Q: What does r²SCAN+rVV10 give for the cubic TiN(100)/fluorite CaF₂(110) interface, coincidence cell 2 (remark: this method failed a lab check: work of separation)?
A: The W_sep is 0.846 J/m2.

Q: What does r²SCAN+rVV10 give for the cubic LaZn(110)/cubic RuAl(110) interface?
A: The W_sep is 3.29 J/m2, the shortest interatomic distance across the interface is 2.60 Å and the junction contact potential is -1.59 eV.

Q: What does r²SCAN+rVV10 give for the δ-Ni₂Si(100)/fcc Au(111) interface?
A: The W_sep is 2.76 J/m2, the shortest interatomic distance across the interface is 2.44 Å and the junction contact potential is -0.624 eV.

Q: What does r²SCAN+rVV10 give for rhombohedral trifluoride-structured AlF₃(11−20) with an Al(001) overlayer (remark: this method failed a lab check: a work of adhesion's change between two substrates)?
A: The W_sep is 0.170 J/m2, the adhesion work (no more than twice the surface energy of the metal) is 0.174 J/m2 and the θc is 149 deg.

Task: estimate the r²SCAN+rVV10 result for the hexagonal Ho(10-11)/wurtz-stannite AgCd₂GaS₄(100) interface (remark: this method failed a lab check: work of separation).
Answer: W_sep 3.71 J/m2

Q: What does r²SCAN+rVV10 give for the tetragonal Sn(110)/cubic Ir(111) interface, coincidence cell 2?
A: The W_sep is 3.09 J/m2, the shortest interatomic distance across the interface is 2.61 Å and the junction contact potential is -1.10 eV.

Task: estimate the r²SCAN+rVV10 result for the InSe(0001) [P6₃/mmc]/cubic CaO(100) interface.
Answer: W_sep 0.346 J/m2, shortest interatomic distance across the interface 3.19 Å and interface dipole 0.273 eV

Q: What does r²SCAN+rVV10 give for the MoSi2-type TaNi₂(110)/trigonal ZrSe₂(0001) interface (remark: this method failed a lab check: work of separation)?
A: The W_sep is 1.40 J/m2.

Task: estimate the r²SCAN+rVV10 result for P63/mmc Ti2GaN(10-10) on P4/mcc NbTe4(110).
Answer: W_sep 0.923 J/m2, shortest interatomic distance across the interface 2.65 Å and junction contact potential -0.0436 eV

Q: What does r²SCAN+rVV10 give for the hexagonal MoTe₂(0001)/hexagonal WS₂(0001) interface?
A: The W_sep is 0.303 J/m2, the shortest interatomic distance across the interface is 3.67 Å and the interface dipole is -0.0566 eV.

Q: What does r²SCAN+rVV10 give for Fm-3m Au(100) on Fm-3m LaN(100) (remark: this method failed a lab check: work of separation)?
A: The W_sep is 1.74 J/m2.

Q: What does r²SCAN+rVV10 give for the rhombohedral Bi₄Se₃(0001)/cubic LaRu₂(111) interface?
A: The W_sep is 2.14 J/m2, the shortest interatomic distance across the interface is 2.41 Å and the junction contact potential is 1.59 eV.

Q: What does r²SCAN+rVV10 give for the fcc Al(110)/pyrochlore La₂Zr₂O₇(110) interface (remark: this method failed a lab check: work of separation)?
A: The W_sep is 1.02 J/m2.

Q: What does r²SCAN+rVV10 give for the cubic HfN(100)/hexagonal Sr(10-10) interface?
A: The W_sep is 0.922 J/m2, the shortest interatomic distance across the interface is 2.81 Å and the junction contact potential is -0.428 eV.

Q: What does r²SCAN+rVV10 give for the tetragonal TaO₂(100)/hexagonal Mg(0001) interface?
A: The W_sep is 1.13 J/m2, the shortest interatomic distance across the interface is 1.95 Å and the junction contact potential is 0.862 eV.

Q: What does r²SCAN+rVV10 give for P42/mnm RuO2(101) on P21/c ZrO2(110) (remark: this method failed a lab check: work of separation)?
A: The W_sep is 1.37 J/m2.

Task: estimate the r²SCAN+rVV10 result for the trigonal BaMg₂Sb₂(0001)/cubic GeTe(100) interface, coincidence cell 3.
Answer: W_sep 0.722 J/m2, shortest interatomic distance across the interface 2.86 Å and interface dipole -0.574 eV

Q: What does r²SCAN+rVV10 give for the cubic GaAs(110)/pyrochlore La₂Zr₂O₇(110) interface?
A: The W_sep is 0.800 J/m2, the shortest interatomic distance across the interface is 1.92 Å and the interface dipole is 1.84 eV.

Task: estimate the r²SCAN+rVV10 result for the rhombohedral Al₂O₃(0001)/rhombohedral CaGa₂As₂(10-14) interface.
Answer: W_sep 1.41 J/m2, shortest interatomic distance across the interface 2.29 Å and interface dipole -1.27 eV

Q: What does r²SCAN+rVV10 give for the orthorhombic YSi(010)/rhombohedral Sb(01-15) interface, coincidence cell 4?
A: The W_sep is 1.33 J/m2, the shortest interatomic distance across the interface is 2.60 Å and the junction contact potential is -1.62 eV.

Q: What does r²SCAN+rVV10 give for the tetragonal YPO₄(100)/rhombohedral KYS₂(0001) interface?
A: The W_sep is 0.207 J/m2, the shortest interatomic distance across the interface is 2.83 Å and the interface dipole is 0.537 eV.

Task: estimate the r²SCAN+rVV10 result for Pm-3m SrMg(100) on Pnma YF3(010) (remark: this method failed a lab check: work of separation).
Answer: W_sep 0.493 J/m2

Task: estimate the r²SCAN+rVV10 result for the chalcopyrite MgGeP₂(101)/hexagonal Na₃As(10-10) interface.
Answer: W_sep 0.781 J/m2, shortest interatomic distance across the interface 2.39 Å and interface dipole 1.57 eV

Task: estimate the r²SCAN+rVV10 result for Pnma NaMgF3(001) on F-43m GaN(110).
Answer: W_sep 1.63 J/m2, shortest interatomic distance across the interface 1.89 Å and interface dipole -1.21 eV

Q: What does r²SCAN+rVV10 give for the orthorhombic FeP₂(010)/cubic PbSe(110) interface, coincidence cell 2?
A: The W_sep is 0.753 J/m2, the shortest interatomic distance across the interface is 2.31 Å and the interface dipole is 1.25 eV.

Q: What does r²SCAN+rVV10 give for W-ended tungsten carbide-structured WC(0001) with a Mg(0001) overlayer?
A: The W_sep is 2.55 J/m2, the adhesion work (no more than twice the surface energy of the metal) is 1.33 J/m2, the θc is 0 deg and the interfacial spacing d is 2.49 Å.

Task: estimate the r²SCAN+rVV10 result for the trigonal MgI₂(01-11)/cubic GaAs(100) interface, coincidence cell 4.
Answer: W_sep 0.325 J/m2, shortest interatomic distance across the interface 2.61 Å and interface dipole 0.192 eV

Q: What does r²SCAN+rVV10 give for the rhombohedral RbLaO₂(10-14)/cubic CdTe(110) interface?
A: The W_sep is 0.410 J/m2, the shortest interatomic distance across the interface is 2.13 Å and the interface dipole is -1.64 eV.

Task: estimate the r²SCAN+rVV10 result for the tetragonal Fe₂B(101)/β-Mg₂V₂O₇(010) interface (remark: this method failed a lab check: work of separation).
Answer: W_sep 1.30 J/m2

Task: estimate the r²SCAN+rVV10 result for the monoclinic ZnWO₄(110)/rhombohedral CsGeI₃(11-20) interface.
Answer: W_sep 0.496 J/m2, shortest interatomic distance across the interface 1.95 Å and interface dipole 0.950 eV

Q: What does r²SCAN+rVV10 give for the rhombohedral Sr₂NBr(0001)/tetragonal NbO₂(101) interface?
A: The W_sep is 0.656 J/m2, the shortest interatomic distance across the interface is 2.71 Å and the interface dipole is 0.569 eV.

Task: estimate the r²SCAN+rVV10 result for the orthorhombic ScAlN₂(110) [wurtzite (10-10)]/cubic SiC₂N₄(110) interface.
Answer: W_sep 0.853 J/m2, shortest interatomic distance across the interface 1.93 Å and interface dipole -0.967 eV